{"compound": "amorphous multicomponent oxide with In, Ga and Zn cations in a mole ratio of 1:4:1", "system": "In atom (with a share of the trapped electrons; neighbours O at 2.25, 2.26, 2.28 and 2.28 Å; nearest metal Ga at 2.93 Å; 4.62 Å from the defect) at interstitial H (charge -1; as a hydroxyl; nearest metals Ga at 2.4 Å, In at 2.7 Å, Ga at 3.0 Å, Ga at 3.3 Å and Ga at 3.4 Å)", "method": "LAK ΔSCF on r2SCAN geometries", "remark": "not checked against measurements; a learned potential made the glass; metals trap two of the electrons, and in HSE06 such forms are almost never as stable as charge +1; includes a lasting rearrangement of the glass; without the cell's charged background, about 0.2 eV higher per unit of positive charge", "In 3d core-level shift (CLS) from the mean In binding energy in the pristine film [eV]": -0.15}
{"compound": "am-In2O3", "system": "In atom (neighbours O at 2.13, 2.13, 2.18, 2.19, 2.20 and 2.29 Å; nearest metal In at 3.08 Å), defect-free, quenched sample 7", "method": "LAK ΔSCF on r2SCAN geometries", "remark": "not checked against measurements; a learned potential made the glass", "In 3d core-level shift (CLS) from the mean In binding energy in the pristine film [eV]": 0.09}
{"compound": "amorphous In-Ga-Zn oxide (In:Ga:Zn = 4:1:1)", "system": "random atom, defect-free", "method": "LAK ΔSCF on r2SCAN geometries", "remark": "not checked against measurements; a learned potential made the glass", "site-averaged In 3d CLS (14 sites, site BE minus mean In BE in the defect-free film) [eV]": 0.06, "In 3d chemical shift with respect to the average In 3d binding energy in the defect-free film, lowest of 14 sites [eV]": -0.49, "maximum ΔE_B(In 3d) over 14 sites, referenced to the mean for In in the defect-free film [eV]": 0.63, "1σ spread of the In 3d core-level binding-energy shift over 14 sites [eV]": 0.27, "average In 3d chemical shift for indium bonded to 5 O (5 sites, relative to the mean indium binding energy in the defect-free film) [eV]": 0.12, "average In 3d chemical shift for indium bonded to 6 O (7 sites, relative to the mean indium binding energy in the defect-free film) [eV]": 0.00}
{"compound": "a-InGaO (In:Ga = 2:1)", "system": "In atom (with a share of the trapped electrons; neighbours O at 2.10, 2.18 and 2.40 Å; H at 2.11 Å; nearest metal In at 2.82 Å; 1.4 Å from the defect) at an O vacancy with one H 2.6 Å away (charge -1; as H on metal; the missing O was bonded to 2 In and 1 Ga; the metals nearest to the vacant site are In at 1.4 Å, In at 1.9 Å, Ga at 2.2 Å, In at 3.4 Å and In at 3.4 Å)", "method": "LAK ΔSCF on r2SCAN geometries", "remark": "not checked against measurements; a learned potential made the glass; metals trap two of the electrons, and in HSE06 such forms are almost never as stable as charge +1; without the cell's charged background, about 0.2 eV higher per unit of positive charge", "In 3d core-level shift (CLS) from the mean In binding energy in the pristine film [eV]": -0.18}
{"compound": "amorphous multicomponent oxide with In, Ga and Zn cations in a mole ratio of 3:1:1", "system": "In atom (neighbours O at 2.04, 2.08, 2.15, 2.32 and 2.37 Å; nearest metal Zn at 3.09 Å; 2.16 Å from the defect) at an O vacancy (charge +2; the missing O was bonded to 4 In; nearest metals In at 2.2 Å, In at 2.4 Å, In at 2.5 Å, In at 2.8 Å and Zn at 3.3 Å)", "method": "HSE06 ΔSCF on r2SCAN geometries", "remark": "not checked against measurements; a learned potential made the glass; includes a lasting rearrangement of the glass; without the cell's charged background, about 0.2 eV higher per unit of positive charge", "In 3d core-level shift (CLS) from the mean In binding energy in the pristine film [eV]": 0.34}
{"compound": "amorphous multicomponent oxide with In, Ga and Zn cations in a mole ratio of 3:2:1", "system": "In atom (with a share of the trapped electrons; neighbours O at 2.15, 2.17, 2.29 and 2.44 Å; nearest metal Zn at 2.75 Å; 3.81 Å from the defect) at interstitial H (charge -1; as a hydroxyl; nearest metals Zn at 2.4 Å, Ga at 2.4 Å, Ga at 2.5 Å, Ga at 2.7 Å and In at 2.9 Å)", "method": "HSE06 ΔSCF on r2SCAN geometries", "remark": "not checked against measurements; a learned potential made the glass; metals trap two of the electrons, and in HSE06 such forms are almost never as stable as charge +1; includes a lasting rearrangement of the glass; without the cell's charged background, about 0.2 eV higher per unit of positive charge", "In 3d core-level shift (CLS) from the mean In binding energy in the pristine film [eV]": -0.03}
{"compound": "amorphous In-Ga-Zn oxide (In:Ga:Zn = 5:1:3)", "system": "random atom, defect-free", "method": "LAK ΔSCF on r2SCAN geometries", "remark": "not checked against measurements; a learned potential made the glass", "maximum ΔE_B(In 3d) over 12 sites, referenced to the mean for In in the defect-free film [eV]": 0.41, "1σ spread of the In 3d core-level binding-energy shift over 12 sites [eV]": 0.22, "average In 3d chemical shift for indium bonded to 5 O (7 sites, relative to the mean indium binding energy in the defect-free film) [eV]": -0.03, "average In 3d chemical shift for indium bonded to 6 O (5 sites, relative to the mean indium binding energy in the defect-free film) [eV]": -0.09, "site-averaged O 1s CLS (48 sites, site BE minus mean O BE in the defect-free film) [eV]": -0.04, "O 1s chemical shift with respect to the average O 1s binding energy in the defect-free film, lowest of 48 sites [eV]": -0.89}
{"compound": "amorphous multicomponent oxide with In, Ga and Zn cations in a mole ratio of 1:1:4", "system": "In atom (with a share of the trapped electrons; neighbours O at 2.07, 2.12, 2.30 and 2.40 Å; nearest metal In at 2.75 Å; 2.91 Å from the defect) at interstitial H (charge -1; as a hydroxyl; nearest metals Zn at 2.5 Å, In at 2.6 Å, Zn at 2.9 Å, In at 2.9 Å and Zn at 3.4 Å)", "method": "HSE06 ΔSCF on r2SCAN geometries", "remark": "not checked against measurements; a learned potential made the glass; metals trap two of the electrons, and in HSE06 such forms are almost never as stable as charge +1; includes a lasting rearrangement of the glass; without the cell's charged background, about 0.2 eV higher per unit of positive charge", "In 3d core-level shift (CLS) from the mean In binding energy in the pristine film [eV]": -0.23}